SmRhO3 [Pnma] was studied in r²SCAN, where its m_h* (∥ b) equals 1.4 m0, its m_h* (∥ a) equals 2.9 m0 and its m*_h,∥c equals 3.7 m0.
Within r2SCAN+rVV10, hexagonal Ba3SbBO3 [P6_3/mmc, No. 194] is found to have a magnitude of the B quadrupole coupling constant of 2.62 MHz, a highest-frequency B NQR line of 1.31 MHz, a principal component of the electric field gradient at the oxygen site of -5.21 ×10²¹ V/m², an asymmetry parameter of the electric field gradient at O of 0.75, a magnitude of the O quadrupole coupling constant of 3.23 MHz and a highest-frequency O NQR line of 0.889 MHz.
triclinic UBrCl4 [P-1, No. 2] was studied in r2SCAN+rVV10, where its m_e* (DOS) equals 23 m0, its effective density of states in the conduction band at 300 K equals 2.7e+21 cm^-3, its energy difference from the first conduction band to the next with the same spin equals 0.15 eV, its valence-band density-of-states effective mass equals 31 m0, its N_v at 300 K equals 4.3e+21 cm^-3 and its energy separation to the next valence band of the same spin equals 0.33 eV.
Within r2SCAN+U+rVV10 shifted to the HSE06 gap, monoclinic V(NH3)3F3 [P2_1/c, No. 14] is found to have an E_onset (direct absorption, α = 1/μm) of 3.98 eV, a calculated optical absorption onset relative to E_g of 0.43 eV, an E_onset (direct absorption, α = 10/μm) of 7.40 eV, a direct absorption coefficient at 589 nm of 0.00 per μm and a limiting efficiency of a 0.5-micrometre-thick solar cell based on the direct absorption spectrum of 0.1 %.
Within r²SCAN, hexagonal Ti5Ga [P-62m, No. 189] is found to have a number of electrons in occupied 3d states per Ti atom of 2.9, a titanium 3d band centre (filled states only, Fermi level at zero) of -1.34 eV, a number of electrons in occupied 4s states per Ga atom of 1.2, a gallium 4s band centre (filled states only, Fermi level at zero) of -7.02 eV, a number of electrons in occupied 4p states per Ga atom of 2.7 and a gallium 4p band centre (filled states only, Fermi level at zero) of -2.73 eV.
Within r2SCAN+U, monoclinic NiSc2B4O10 [P2_1/c, No. 14] is found to have a shear modulus G of 135 GPa, a Young's modulus E of 333 GPa, a Poisson's ratio of 0.24, a density of 4.14 g/cm³, a bulk modulus of 209 GPa and an A^U of 0.13.
trigonal HfNbGaC [P-3m1, No. 164] was studied in r²SCAN, where its unscreened free-carrier plasma energy ħω_p equals 3.02 eV, its smallest principal Drude plasma energy ħω_p equals 2.90 eV, its lowest plasmon excitation energy equals 18.47 eV, its total solar absorptance of an opaque surface equals 47 %, its fraction of daylight transmitted by a 10-nm-thick film equals 23 % and its width of the hyperbolic frequency range equals 0.00 eV.
tetragonal Mg2TiSn [P4/mmm, No. 123] was studied in r²SCAN, where its average partial charge on magnesium by Bader partitioning equals 1.35 e, its average partial charge on titanium by Bader partitioning equals -0.08 e and its average partial charge on tin by Bader partitioning equals -2.61 e.
Within r²SCAN, orthorhombic SrScAsO [Pmc2_1, No. 26] is found to have a number of electrons in occupied 2p states per O atom of 5.1 and a mean energy of the filled oxygen 2p states measured from the valence band edge of -4.04 eV.
hexagonal Ru6PdP4 [P-6m2, No. 187] was studied in r²SCAN, where its partial DOS of Ru 4d states at E_F per eV and Ru atom equals 0.91, its partial DOS of Pd 4d states at E_F per eV and Pd atom equals 0.64 and its partial DOS of P 3p states at E_F per eV and P atom equals 0.13.
Within r²SCAN, Zr4CN3 [R-3m] is found to have an interband imaginary permittivity ε″ at 3 eV of 2.5 and an interband imaginary permittivity ε″ at 5 eV of 7.4.
orthorhombic ZrCuInGa [Pmmm, No. 47] was studied in r²SCAN, where its principal component of the electric field gradient at the zirconium site equals -3.39 ×10²¹ V/m², its asymmetry parameter of the electric field gradient at Zr equals 0.10, its magnitude of the Zr quadrupole coupling constant equals 14.4 MHz, its highest-frequency Zr NQR line equals 4.32 MHz, its principal component of the electric field gradient at the copper site equals 2.58 ×10²¹ V/m² and its asymmetry parameter of the electric field gradient at Cu equals 0.07.